DFT results

Calculations on K2Sn2O3 (space group I213) (bands: hse06, direction: fastest, kelvin: 300, field: 300, length: 50, deformation: 0.5) with ensemble Monte Carlo (on r2SCAN's valleys corrected by HSE06, with an input set by hand) (remark: with an input chosen by hand, with couplings borrowed from higher states) yield an electron vd (300 kV/cm) of 0.79 10⁷ cm/s, an electron ⟨E⟩ at 300 kV/cm of 0.086 eV, an electron v_avg from x = 0 to 50 nm under an applied field of 300 kV/cm of 0.78 10⁷ cm/s and an electron mobility parallel to the electric field (Monte Carlo) of 50 cm² V⁻¹ s⁻¹.